Calculated properties

WC run on zinc-blende BeS (F-43m), -1% biaxial strain in the (111) plane finished: strain energy = 2.391 meV/atom, avg. in-plane stress (+ = tension) = -2.404 GPa
r²SCAN run on Ca2SnF8 (C2/m, no. 12), under +2.25% shear between [010] and [001] (remark: without LO-TO splitting) finished: ω_max(Γ) = 626 cm⁻¹